First-principles data

formula; space group; case; functional; remark; result
B1 MgO; -; Li_Mg–Vac_Mg complex, in its lowest form at each charge; HSEsol; not checked against measurements; "transition level above valence band (0/-1) 1.41 eV; pressure coefficient of the transition level's height above the valence band (0/-1) -13 meV/GPa; pressure coefficient of the transition level's depth below the conduction band (0/-1) 77 meV/GPa"
C_Se in free-standing monolayer 1T-HfSe2; -; -; DFT-HSE06; "depends on the cell's size; such values missed their lab check"; "transition level above valence band (0/-2) 0.56 eV; transition level below conduction band (0/-2) 0.80 eV; transition level relative to the vacuum level (0/-2) -5.58 eV"
c-Si; -; C_Si–Vac_Si complex, in its lowest form at each charge; DFT-HSE06; the spin is unsure; "transition level above valence band (0/-1) 0.60 eV; pressure coefficient of the transition level's height above the valence band (0/-1) -18 meV/GPa; pressure coefficient of the transition level's depth below the conduction band (0/-1) 0 meV/GPa"
monoclinic ZrO2; -; Ir_Zr; DD-RSH-CAM; "spin-orbit coupling matters here, and is left out; less sure for a partly filled d or f shell"; "transition level above valence band (-1/-3) 4.90 eV; transition level below conduction band (-1/-3) 1.39 eV"
N on O's site in amorphous Ga-Zn oxide (Ga:Zn = 5:1); -; at an O site originally bonded to Ga at 1.79 Å, Ga at 1.88 Å, Ga at 1.91 Å; DFT-r2SCAN; "a learned potential made the glass; not checked against measurements, and a related check on crystals missed; one site in one model"; transition level above valence band (+1/-1) 0.56 eV
chlorine substituting for sulfur in a free-standing black-phosphorus-like puckered SnS monolayer; -; -; dielectric-dependent range-separated hybrid r²SCAN; such values missed their lab check; "transition level above valence band (+1/-1) 2.24 eV; transition level below conduction band (+1/-1) 0.84 eV; transition level relative to the vacuum level (+1/-1) -3.43 eV"
a-InGaZnO4:O_i; -; at a site where it rests at charge 0 as a peroxide ion, with O bonded to Ga at 1.91 Å, In at 2.13 Å, and O bonded to In at 2.19 Å, In at 2.33 Å; DFT-r2SCAN; "a learned potential made the glass; not checked against measurements, and a related check on crystals missed; one site in one model; includes a lasting rearrangement of the glass"; transition level above valence band (0/-2) 0.62 eV
B adatom on free-standing monolayer 2H-WS2; -; -; r²SCAN+rVV10 + spin-orbit coupling; such values missed their lab check; "transition level above valence band (+2/+1) -0.78 eV; transition level below conduction band (+2/+1) 2.49 eV; transition level relative to the vacuum level (+2/+1) -6.50 eV"
isolated Ca atom dissolved interstitially in a-C:H (H atomic fraction 36%); -; mean over cells' lowest sites; PBEsol on r²SCAN geometries; "not checked against measurements; the glass is a bond-switching model; charge or spin leaves the guest in some cells"; transition level above valence band (+1/0) 1.25 eV
wurtzite CdS; -; H_i; r²SCAN+rVV10 with HSE06 band edges; -; "transition level above valence band (+1/-1) 2.00 eV; transition level below conduction band (+1/-1) 0.23 eV"
cubic Sc2O3; Ia-3; interstitial Si; DD-RSH-CAM; "a lower state may be missing; the host's gap may be too wide; this method missed its lab check"; "transition level above valence band (+4/+2) 4.79 eV; transition level below conduction band (+4/+2) 2.48 eV; transition level above valence band (+2/0) 5.46 eV; transition level below conduction band (+2/0) 1.82 eV; transition level above valence band (0/-2) 6.00 eV; transition level below conduction band (0/-2) 1.28 eV"
ordered Hf0.5Zr0.5O2; Pc; Rh_Hf, an ordered alloy, in its lowest form at each charge; DD-r²SCAN; not checked against measurements; "transition level above valence band (+1/0) 1.40 eV; pressure coefficient of the transition level's height above the valence band (+1/0) -8 meV/GPa; pressure coefficient of the transition level's depth below the conduction band (+1/0) 22 meV/GPa"
Si2CN4; Aea2; O_N, on the 8b site with 1 C neighbours at a mean 1.21 Å; DFT-HSE06; "the host's gap may be too narrow; this method missed its lab check"; "transition level above valence band (+1/0) 2.88 eV; transition level below conduction band (+1/0) 2.93 eV; transition level above valence band (0/-1) 3.38 eV; transition level below conduction band (0/-1) 2.43 eV"
C-type Y2O3; -; Na_Y, on the 8a site with 6 O neighbours at a mean 2.28 Å; DD-RSH-CAM; the host's gap may be too wide; "transition level above valence band (+4/+3) 0.87 eV; transition level below conduction band (+4/+3) 6.21 eV; transition level above valence band (+3/+2) 1.41 eV; transition level below conduction band (+3/+2) 5.67 eV; transition level above valence band (+2/+1) 1.66 eV; transition level below conduction band (+2/+1) 5.42 eV"
Ta_Pt in free-standing monolayer 1T-PtSe2; -; -; rev-vdW-DF2; such values missed their lab check; "transition level above valence band (+1/0) 0.73 eV; transition level below conduction band (+1/0) 0.58 eV; transition level relative to the vacuum level (+1/0) -5.14 eV; transition level above valence band (0/-1) 1.50 eV; transition level below conduction band (0/-1) -0.20 eV; transition level relative to the vacuum level (0/-1) -4.36 eV"
S vacancy (V_S) in an unsupported 1T-HfS2 monolayer; -; -; r²SCAN+rVV10 + spin-orbit coupling; "a shallow level, mostly set by the cell's size; depends on the cell's size; such values missed their lab check"; "transition level above valence band (+2/+1) 0.96 eV; transition level below conduction band (+2/+1) 0.60 eV; transition level relative to the vacuum level (+2/+1) -5.68 eV; transition level above valence band (+1/0) 1.33 eV; transition level below conduction band (+1/0) 0.23 eV; transition level relative to the vacuum level (+1/0) -5.31 eV"
zincblende GaSb; F-43m; C_i; G₀W₀@r²SCAN + r²SCAN+rVV10 relaxation energies; "an unsure finite-size correction; a lower state may be missing; spin-orbit coupling matters here, and is left out; not converged with the cell's size; not checked against measurements"; transition level above valence band (0/-1) 0.76 eV
rutile MgF2; -; Si_F; DFT-HSE06; the host's gap may be too narrow; "transition level above valence band (+3/+2) 5.40 eV; transition level below conduction band (+3/+2) 4.07 eV; transition level above valence band (+2/+1) 5.78 eV; transition level below conduction band (+2/+1) 3.69 eV; transition level above valence band (+1/0) 7.21 eV; transition level below conduction band (+1/0) 2.25 eV"
2H-MoS2; P63/mmc; interstitial As; DD-RSH-CAM; "a lower state may be missing; this method missed its lab check"; "transition level above valence band (+2/+1) 0.42 eV; transition level below conduction band (+2/+1) 1.05 eV; transition level above valence band (+1/-1) 0.54 eV; transition level below conduction band (+1/-1) 0.92 eV"
cristobalite-like GeSe2; I-42d; interstitial P; G₀W₀@r²SCAN + r²SCAN+rVV10 relaxation energies; "a lower state may be missing; a charge may not be stable; not converged with the cell's size; not checked against measurements"; "transition level above valence band (+1/0) 0.99 eV; transition level above valence band (0/-1) 1.17 eV"
4H-SiC; P63mc; Mn_i; G₀W₀@r²SCAN + r²SCAN relaxation energies; "a lower state may be missing; less sure for a partly filled d or f shell; the host's gap may be too narrow; not converged with the cell's size; not checked against measurements"; transition level above valence band (+2/+1) 1.01 eV
zinc-blende GaP; F-43m; O on P's site next to Zn on Ga's site, net spin 0 μB at charge 0 and 1 μB at charge -1; DFT-r2SCAN; "one charge is never the lowest (negative U); this method missed its lab check"; "transition level above valence band (0/-1) 1.66 eV; transition level below conduction band (0/-1) 0.19 eV"
nitrogen incorporated in place of oxygen in an amorphous Ga-Zn-O network (Ga-to-Zn ratio of 1 to 1); -; at an O site originally bonded to Ga at 1.84 Å, Ga at 1.89 Å, Zn at 1.91 Å; DFT-HSE06; "a learned potential made the glass; not checked against measurements, and a related check on crystals missed; one site in one model"; transition level above valence band (+1/-1) 1.83 eV
rhombohedral Sb2Te3; R-3m; interstitial As; HSE06 + a hydrogenic model with r²SCAN's band mass; "an unsure finite-size correction; a lower state may be missing; spin-orbit coupling matters here, and is left out; this method missed its lab check"; "transition level above valence band (0/-1) 0.00 eV; transition level below conduction band (0/-1) 0.43 eV"
anatase TiO2; I41/amd; Ce_Ti; r²SCAN with HSE06 band edges; "less sure for a partly filled d or f shell; the carriers may be the host's own; a charge may not be stable; the host's gap is unsure; not checked against measurements"; "transition level above valence band (+3/+2) 0.66 eV; transition level below conduction band (+3/+2) 2.97 eV; transition level above valence band (+2/0) 0.82 eV; transition level below conduction band (+2/0) 2.81 eV"
HfO2; P42/nmc; interstitial Mo; G₀W₀@r²SCAN + r²SCAN relaxation energies; "a lower state may be missing; less sure for a partly filled d or f shell; an unsure finite-size correction; the host's gap may be too narrow; not converged with the cell's size; not checked against measurements"; "transition level above valence band (+4/+3) 2.79 eV; transition level above valence band (+3/+2) 3.05 eV"
Cd_Ga point defect in suspended monolayer GaSe; -; -; r²SCAN+rVV10; such values missed their lab check; "transition level above valence band (+1/0) -0.06 eV; transition level below conduction band (+1/0) 2.65 eV; transition level relative to the vacuum level (+1/0) -6.14 eV; transition level above valence band (0/-1) 0.82 eV; transition level below conduction band (0/-1) 1.77 eV; transition level relative to the vacuum level (0/-1) -5.26 eV"
Zr atom at an interstitial site inside a suspended 1T-ZrS2 monolayer; -; -; DFT-HSE06; such values missed their lab check; "transition level above valence band (+2/+1) 1.34 eV; transition level below conduction band (+2/+1) 0.71 eV; transition level relative to the vacuum level (+2/+1) -5.77 eV"
substitutional N at the O site in a-InGaZnO with In:Ga:Zn = 2:1:3; -; at an O site originally bonded to In at 2.05 Å, Zn at 2.16 Å, In at 2.28 Å, In at 2.29 Å; DFT-HSE06; "a learned potential made the glass; not checked against measurements, and a related check on crystals missed; one site in one model"; transition level above valence band (+1/-1) 1.62 eV
ordered Ge0.25Si0.75; P-4m2; Rh_Si, an ordered alloy, on the 1c site with 4 Si neighbours at a mean 2.36 Å; DFT-HSE06; "less sure for a partly filled d or f shell; this method missed its lab check"; "transition level above valence band (+1/0) 0.43 eV; transition level below conduction band (+1/0) 0.49 eV; transition level above valence band (0/-1) 0.67 eV; transition level below conduction band (0/-1) 0.26 eV"
Cr adatom on free-standing monolayer 2H-MoSe2; -; -; dielectric-dependent range-separated hybrid r²SCAN; such values missed their lab check; "transition level above valence band (+1/0) 1.33 eV; transition level below conduction band (+1/0) 1.10 eV; transition level relative to the vacuum level (+1/0) -4.65 eV"
alpha-quartz SiO2; P3221; Pt on Si's site, net spin 2 μB at charge 0 and 1 μB at charge -1; DFT-HSE06; -; "transition level above valence band (0/-1) 3.35 eV; transition level below conduction band (0/-1) 4.47 eV"